Simulation summary

DD-RSH-CAM predicts that AlSeF (C2/m) has a calculated band gap E_g of 5.6 eV.
Stillinger-Weber (force field) gives Cd4HgZnSe6 (P3m1) a single-crystal elastic constant C44 of 24.30 GPa, a Hill-averaged Poisson ratio of 0.282, a longitudinal wave speed c_L in a polycrystal of 3.893 km s⁻¹, a polycrystalline transverse sound velocity of 2.143 km s⁻¹ and a Debye temperature Θ_D from the average sound velocity of 237.6 K.
SevenNet-l3i5 (machine-learned potential) predicts that antiperovskite tetracobalt nitride (ε_biax = +2.4% in the (001) plane, all other strains zero) has a strain-induced change in total energy of 15.88 meV atom⁻¹ and a mean in-plane normal stress in the tension-positive convention of 9.914 GPa.
PET-MAD-S 1.6 (machine-learned potential) gives titanium tungsten molybdenum silicide (TiWMoSi6) (No. 42) a G_VRH of 151.4 GPa, an aggregate Young's modulus Y (VRH) of 352.2 GPa, a Hill-averaged Poisson ratio of 0.163, a longitudinal wave speed c_L in a polycrystal of 7.425 km s⁻¹, a polycrystalline transverse sound velocity of 4.712 km s⁻¹ and a Debye temperature Θ_D from the average sound velocity of 649.2 K.
DFT-PBEsol gives intermetallic Au10InSn (No. 12) a lowest zone-center optical phonon frequency (negative if imaginary) of 37.15 1/cm.
DFT-HSE06 predicts that KRhSe2 (R3m) (-1.5% biaxial strain in the (0001) plane) has an ε_zz (z normal to the (0001) plane) of 1.200 %.
DFT-PBEsol gives cadmium mercury sulfide (CdHg3S4) (No. 160) (under an applied pressure of 0.5 GPa) an atomic volume of 25 Å3/atom.
DFT-PBEsol predicts that AuGeAs (No. 160) (remark: without LO-TO splitting) has a highest phonon wavenumber at q = 0 (without LO–TO splitting) of 326 1/cm.
HSE06+D3 predicts that Hg3Ga3Te2SeI3 (No. 157) has a frequency of the highest optical mode at Γ in the computed cell of 257.1 1/cm and a formation energy referenced to the P3m1 phases of HgGaTeI and HgGaSeI of -1.097 meV atom⁻¹.
DFT-PBEsol gives sodium copper vanadium selenide (NaCu2VSe4) (No. 111) an atomic volume of 27 Å3/atom.
SG4 gives SnCd4Se5 (I-4) (+3% biaxial strain in the (001) plane) a strain-induced change in total energy of 4.340 meV atom⁻¹ and a mean in-plane normal stress in the tension-positive convention of 0.795 GPa.
Stillinger-Weber (force field) predicts that Cd5SeTe4 (Imm2) has a bulk modulus B of 44 GPa.
DFT-HSE06 gives Sr3BiBr3 (Pm-3m) (remark: without LO-TO splitting) a highest phonon wavenumber at q = 0 (without LO–TO splitting) of 149 1/cm.
DFT-r2SCAN predicts that GePb2Si2C4Sn (No. 1) (under uniaxial strain of -1% in the [001] direction) has a lowest zone-center optical phonon frequency (negative if imaginary) of 89.17 1/cm.
DFT-PBEsol gives Mg4ZnSe5 (I-4m2) a birefringence n_∥ − n_⊥ relative to the optic axis of -0.030.
MACE-MPA-0 (machine-learned potential) gives VCoSi (P-62m) a bulk modulus B of 198 GPa.